Relaxed structures from a DFT study of the reaction SiH3CH3(g) → SiH2CH3* + H* (dissociative adsorption; SiH2CH3 goes to the Ge atom and H to the Si atom) at the two atoms of one dimer (bare Si and bare Ge) on clean Si0.5Ge0.5(001)-2×1, strained to the lattice of Si (−2.0%)

They can include metastable forms and reference structures, such as a clean host or a free molecule. Learned potentials proposed many of the starting structures, and made any amorphous part.

A slab (CGe56H38Si57), relaxed in r2SCAN+rVV10 with the first 64 atoms held:
152
Lattice="15.3748 0 0 0 15.3748 0 0 0 27.5" pbc="T T F"
H 1.922 0.803 6.033
H 5.766 0.766 6
H 9.609 0.803 6.033
H 13.453 0.766 6
H 1.922 3.04 6.033
H 9.609 3.04 6.033
H 5.766 3.078 6
H 13.453 3.078 6
H 1.922 4.647 6.033
H 5.766 4.647 6.033
H 9.609 4.61 6
H 13.453 4.61 6
H 1.922 6.884 6.033
H 5.766 6.884 6.033
H 9.609 6.921 6
H 13.453 6.921 6
H 1.922 8.453 6
H 5.766 8.453 6
H 9.609 8.453 6
H 13.453 8.491 6.033
H 13.453 10.728 6.033
H 1.922 10.765 6
H 5.766 10.765 6
H 9.609 10.765 6
H 1.922 12.335 6.033
H 5.766 12.335 6.033
H 9.609 12.297 6
H 13.453 12.335 6.033
H 1.922 14.571 6.033
H 5.766 14.571 6.033
H 9.609 14.609 6
H 13.453 14.571 6.033
Si 1.922 1.922 7.018
Ge 5.766 1.922 7.018
Si 9.609 1.922 7.018
Ge 13.453 1.922 7.018
Si 1.922 5.766 7.018
Si 5.766 5.766 7.018
Ge 9.609 5.766 7.018
Ge 13.453 5.766 7.018
Ge 1.922 9.609 7.018
Ge 5.766 9.609 7.018
Ge 9.609 9.609 7.018
Si 13.453 9.609 7.018
Si 1.922 13.453 7.018
Si 5.766 13.453 7.018
Ge 9.609 13.453 7.018
Si 13.453 13.453 7.018
Si 0 1.922 8.424
Ge 3.844 1.922 8.424
Si 7.687 1.922 8.424
Ge 11.531 1.922 8.424
Ge 0 5.766 8.424
Si 3.844 5.766 8.424
Ge 7.687 5.766 8.424
Ge 11.531 5.766 8.424
Ge 0 9.609 8.424
Si 3.844 9.609 8.424
Si 7.687 9.609 8.424
Si 11.531 9.609 8.424
Ge 0 13.453 8.424
Ge 3.844 13.453 8.424
Si 7.687 13.453 8.424
Si 11.531 13.453 8.424
Si 7.676 0 9.784
Si 15.332 0.028 9.806
Ge 7.65 3.818 9.833
Si 11.578 3.844 9.835
Ge 15.313 3.816 9.848
Si 3.88 3.868 9.782
Ge 3.85 7.687 9.825
Ge 11.562 7.716 9.837
Si 15.361 7.687 9.815
Ge 3.869 11.502 9.829
Si 7.694 11.528 9.778
Si 11.547 11.534 9.781
Si 15.351 11.535 9.823
Ge 7.683 7.71 9.854
Ge 11.563 15.345 9.854
Ge 3.845 15.372 9.878
Si 1.856 0.028 11.147
Ge 1.966 3.813 11.14
Si 1.882 7.718 11.135
Si 1.899 11.513 11.116
Si 9.618 11.53 11.1
Si 9.573 15.359 11.136
Ge 9.631 3.803 11.174
Si 9.635 7.713 11.178
Si 13.488 0.009 11.287
Ge 5.722 3.844 11.311
Si 13.417 3.83 11.314
Ge 13.499 7.714 11.308
Ge 5.819 11.515 11.288
Ge 13.444 11.55 11.287
Ge 5.809 15.362 11.321
Ge 5.758 7.696 11.356
Si 1.921 1.897 12.522
Si 9.594 1.857 12.52
Ge 1.909 5.789 12.528
Si 1.9 9.629 12.462
Si 9.609 9.636 12.47
Ge 1.903 13.446 12.495
Si 9.582 13.441 12.455
Ge 9.622 5.781 12.559
Si 13.435 1.918 12.678
Si 13.481 9.634 12.74
Si 13.486 13.495 12.711
Ge 5.721 1.916 12.803
Ge 5.768 5.758 12.827
Ge 13.475 5.751 12.777
Ge 5.771 9.624 12.832
Ge 5.789 13.425 12.809
Ge 11.461 1.833 14.035
Ge 0.034 1.864 14.032
Si 0.096 9.543 13.997
Ge 11.465 9.474 14.035
Si 3.674 9.7 14.021
Si 7.86 9.728 14.029
Ge 11.455 13.633 13.995
Si 3.69 1.992 14.075
Ge 7.776 2 14.13
Si 0.086 5.917 14.114
Si 3.744 13.266 14.078
Si 7.837 13.304 14.062
Si 0.041 13.575 14.07
Ge 3.754 5.629 14.206
Ge 7.797 5.675 14.187
Ge 11.49 5.92 14.194
Si 0.938 3.891 14.84
Si 10.581 3.864 14.838
Si 2.794 7.694 14.8
Si 0.935 11.565 14.778
Ge 10.56 11.556 14.833
Si 8.696 15.322 14.832
Ge 2.861 15.304 14.881
Si 8.601 7.75 15.038
Si 0.573 7.767 15.52
Si 8.273 11.51 15.558
Ge 0.479 0 15.686
Ge 10.976 0.015 15.703
Ge 3.196 3.739 15.739
Ge 3.21 11.476 15.655
Ge 8.338 3.809 15.782
Ge 10.978 7.767 15.8
H 5.734 8.855 16.216
H 5.741 5.811 16.721
H 7.937 7.891 16.667
Si 6.494 8.103 17.238
C 5.804 6.43 17.618
H 4.793 6.535 18.022
H 6.415 5.904 18.353
H 6.776 8.935 18.429

A slab (CGe56H38Si57), relaxed in r2SCAN+rVV10 with the first 64 atoms held:
152
Lattice="15.3748 0 0 0 15.3748 0 0 0 27.5" pbc="T T F"
H 1.922 0.803 6.033
H 5.766 0.766 6
H 9.609 0.803 6.033
H 13.453 0.766 6
H 1.922 3.04 6.033
H 9.609 3.04 6.033
H 5.766 3.078 6
H 13.453 3.078 6
H 1.922 4.647 6.033
H 5.766 4.647 6.033
H 9.609 4.61 6
H 13.453 4.61 6
H 1.922 6.884 6.033
H 5.766 6.884 6.033
H 9.609 6.921 6
H 13.453 6.921 6
H 1.922 8.453 6
H 5.766 8.453 6
H 9.609 8.453 6
H 13.453 8.491 6.033
H 13.453 10.728 6.033
H 1.922 10.765 6
H 5.766 10.765 6
H 9.609 10.765 6
H 1.922 12.335 6.033
H 5.766 12.335 6.033
H 9.609 12.297 6
H 13.453 12.335 6.033
H 1.922 14.571 6.033
H 5.766 14.571 6.033
H 9.609 14.609 6
H 13.453 14.571 6.033
Si 1.922 1.922 7.018
Ge 5.766 1.922 7.018
Si 9.609 1.922 7.018
Ge 13.453 1.922 7.018
Si 1.922 5.766 7.018
Si 5.766 5.766 7.018
Ge 9.609 5.766 7.018
Ge 13.453 5.766 7.018
Ge 1.922 9.609 7.018
Ge 5.766 9.609 7.018
Ge 9.609 9.609 7.018
Si 13.453 9.609 7.018
Si 1.922 13.453 7.018
Si 5.766 13.453 7.018
Ge 9.609 13.453 7.018
Si 13.453 13.453 7.018
Si 0 1.922 8.424
Ge 3.844 1.922 8.424
Si 7.687 1.922 8.424
Ge 11.531 1.922 8.424
Ge 0 5.766 8.424
Si 3.844 5.766 8.424
Ge 7.687 5.766 8.424
Ge 11.531 5.766 8.424
Ge 0 9.609 8.424
Si 3.844 9.609 8.424
Si 7.687 9.609 8.424
Si 11.531 9.609 8.424
Ge 0 13.453 8.424
Ge 3.844 13.453 8.424
Si 7.687 13.453 8.424
Si 11.531 13.453 8.424
Si 7.676 0 9.783
Si 15.332 0.028 9.806
Ge 7.65 3.818 9.833
Si 11.577 3.845 9.835
Ge 15.312 3.816 9.847
Si 3.879 3.869 9.782
Ge 3.85 7.687 9.825
Ge 11.561 7.716 9.838
Si 15.361 7.687 9.816
Ge 3.868 11.502 9.829
Si 7.694 11.528 9.778
Si 11.547 11.534 9.781
Si 15.353 11.534 9.824
Ge 7.684 7.71 9.856
Ge 11.564 15.344 9.853
Ge 3.844 15.372 9.877
Si 1.856 0.026 11.147
Ge 1.964 3.81 11.138
Si 1.882 7.717 11.136
Si 1.9 11.509 11.119
Si 9.618 11.53 11.1
Si 9.574 15.357 11.132
Ge 9.63 3.804 11.173
Si 9.635 7.71 11.183
Si 13.488 0.01 11.287
Ge 5.722 3.846 11.312
Si 13.417 3.83 11.313
Ge 13.498 7.715 11.308
Ge 5.818 11.517 11.287
Ge 13.445 11.551 11.286
Ge 5.808 15.362 11.32
Ge 5.759 7.696 11.356
Si 1.921 1.895 12.522
Si 9.596 1.855 12.513
Ge 1.907 5.786 12.524
Si 1.905 9.625 12.468
Si 9.61 9.636 12.471
Ge 1.903 13.444 12.496
Si 9.583 13.442 12.454
Ge 9.62 5.778 12.567
Si 13.435 1.919 12.678
Si 13.483 9.636 12.739
Si 13.486 13.496 12.71
Ge 5.718 1.916 12.801
Ge 5.768 5.759 12.83
Ge 13.476 5.752 12.777
Ge 5.77 9.625 12.831
Ge 5.79 13.426 12.808
Ge 11.459 1.839 14.032
Ge 0.034 1.867 14.031
Si 0.097 9.544 13.998
Ge 11.469 9.481 14.033
Si 3.679 9.702 14.032
Si 7.856 9.734 14.03
Ge 11.456 13.638 13.994
Si 3.689 1.994 14.077
Ge 7.777 1.995 14.119
Si 0.086 5.921 14.114
Si 3.745 13.269 14.079
Si 7.837 13.304 14.06
Si 0.04 13.577 14.07
Ge 3.748 5.632 14.199
Ge 7.794 5.673 14.198
Ge 11.494 5.921 14.199
Si 0.937 3.895 14.84
Si 10.578 3.868 14.84
Si 2.792 7.696 14.804
Si 0.934 11.567 14.778
Ge 10.561 11.561 14.831
Si 8.697 15.321 14.828
Ge 2.861 15.306 14.881
Si 8.613 7.754 15.029
Si 0.569 7.768 15.523
Si 8.274 11.513 15.559
Ge 0.479 0.003 15.685
Ge 10.977 0.02 15.702
Ge 3.196 3.746 15.738
Ge 3.207 11.482 15.659
Ge 8.332 3.792 15.781
Ge 10.98 7.774 15.792
H 7.765 8.159 16.509
H 5.563 6.093 16.764
H 5.02 7.641 17.442
C 5.676 6.783 17.602
H 8.423 6.228 17.844
Si 7.436 7.323 17.781
H 5.348 6.265 18.507
H 7.672 8.33 18.84

A slab (CGe56H38Si57), relaxed in r2SCAN+rVV10 with the first 64 atoms held:
152
Lattice="15.3748 0 0 0 15.3748 0 0 0 27.5" pbc="T T F"
H 1.922 0.803 6.033
H 5.766 0.766 6
H 9.609 0.803 6.033
H 13.453 0.766 6
H 1.922 3.04 6.033
H 9.609 3.04 6.033
H 5.766 3.078 6
H 13.453 3.078 6
H 1.922 4.647 6.033
H 5.766 4.647 6.033
H 9.609 4.61 6
H 13.453 4.61 6
H 1.922 6.884 6.033
H 5.766 6.884 6.033
H 9.609 6.921 6
H 13.453 6.921 6
H 1.922 8.453 6
H 5.766 8.453 6
H 9.609 8.453 6
H 13.453 8.491 6.033
H 13.453 10.728 6.033
H 1.922 10.765 6
H 5.766 10.765 6
H 9.609 10.765 6
H 1.922 12.335 6.033
H 5.766 12.335 6.033
H 9.609 12.297 6
H 13.453 12.335 6.033
H 1.922 14.571 6.033
H 5.766 14.571 6.033
H 9.609 14.609 6
H 13.453 14.571 6.033
Si 1.922 1.922 7.018
Ge 5.766 1.922 7.018
Si 9.609 1.922 7.018
Ge 13.453 1.922 7.018
Si 1.922 5.766 7.018
Si 5.766 5.766 7.018
Ge 9.609 5.766 7.018
Ge 13.453 5.766 7.018
Ge 1.922 9.609 7.018
Ge 5.766 9.609 7.018
Ge 9.609 9.609 7.018
Si 13.453 9.609 7.018
Si 1.922 13.453 7.018
Si 5.766 13.453 7.018
Ge 9.609 13.453 7.018
Si 13.453 13.453 7.018
Si 0 1.922 8.424
Ge 3.844 1.922 8.424
Si 7.687 1.922 8.424
Ge 11.531 1.922 8.424
Ge 0 5.766 8.424
Si 3.844 5.766 8.424
Ge 7.687 5.766 8.424
Ge 11.531 5.766 8.424
Ge 0 9.609 8.424
Si 3.844 9.609 8.424
Si 7.687 9.609 8.424
Si 11.531 9.609 8.424
Ge 0 13.453 8.424
Ge 3.844 13.453 8.424
Si 7.687 13.453 8.424
Si 11.531 13.453 8.424
Si 7.676 0 9.783
Si 15.332 0.028 9.806
Ge 7.65 3.818 9.833
Si 11.578 3.845 9.835
Ge 15.312 3.816 9.848
Si 3.88 3.868 9.782
Ge 3.85 7.687 9.826
Ge 11.561 7.716 9.838
Si 15.362 7.687 9.816
Ge 3.868 11.502 9.829
Si 7.694 11.528 9.778
Si 11.546 11.534 9.782
Si 15.353 11.534 9.824
Ge 7.684 7.709 9.856
Ge 11.564 15.345 9.853
Ge 3.845 15.371 9.877
Si 1.856 0.024 11.147
Ge 1.965 3.809 11.138
Si 1.883 7.715 11.137
Si 1.9 11.509 11.118
Si 9.617 11.529 11.101
Si 9.573 15.356 11.133
Ge 9.631 3.802 11.172
Si 9.635 7.71 11.182
Si 13.488 0.011 11.287
Ge 5.722 3.845 11.312
Si 13.417 3.832 11.314
Ge 13.499 7.716 11.309
Ge 5.818 11.516 11.287
Ge 13.444 11.553 11.286
Ge 5.808 15.361 11.319
Ge 5.759 7.696 11.356
Si 1.921 1.893 12.521
Si 9.596 1.855 12.513
Ge 1.91 5.784 12.527
Si 1.905 9.624 12.466
Si 9.608 9.635 12.473
Ge 1.903 13.443 12.496
Si 9.583 13.441 12.455
Ge 9.624 5.776 12.564
Si 13.435 1.921 12.678
Si 13.482 9.638 12.739
Si 13.486 13.498 12.71
Ge 5.719 1.915 12.8
Ge 5.768 5.758 12.829
Ge 13.476 5.753 12.779
Ge 5.77 9.625 12.831
Ge 5.79 13.426 12.808
Ge 11.458 1.842 14.031
Ge 0.036 1.871 14.03
Ge 11.467 9.484 14.033
Si 0.098 9.551 13.995
Si 3.679 9.702 14.03
Si 7.854 9.732 14.032
Ge 11.456 13.641 13.996
Si 3.689 1.993 14.074
Ge 7.776 1.994 14.119
Si 0.087 5.922 14.115
Si 3.745 13.269 14.078
Si 7.837 13.302 14.061
Si 0.039 13.582 14.072
Ge 3.752 5.632 14.203
Ge 7.797 5.671 14.19
Ge 11.493 5.926 14.201
Si 0.941 3.898 14.84
Si 10.577 3.871 14.84
Si 2.795 7.695 14.804
Si 0.936 11.573 14.778
Ge 10.559 11.565 14.831
Si 8.697 15.32 14.829
Ge 2.86 15.306 14.88
Si 8.608 7.751 15.03
Si 0.572 7.773 15.516
Si 8.273 11.512 15.56
Ge 0.479 0.008 15.685
Ge 10.976 0.024 15.702
Ge 3.201 3.742 15.738
Ge 3.208 11.482 15.658
Ge 8.331 3.793 15.779
Ge 10.975 7.78 15.794
H 7.727 8.121 16.502
H 5.726 5.842 16.793
H 5.018 7.346 17.418
C 5.758 6.566 17.609
Si 7.454 7.283 17.789
H 8.542 6.29 17.89
H 5.477 6.045 18.527
H 7.578 8.331 18.827
